YbAgBi (No. 186), (11-20) face, 9.6 Å film / r²SCAN / mean distance to the nearest neighbour 2.906 Å / distance between the film's outermost nuclei 7.692 Å / shortest distance between two atoms 2.856 Å